HSE06 gives the (100) facet of TiS (space group I4_1md, No. 109) (11.2 Å thick film) a calculated band gap E_g of 0.3 eV.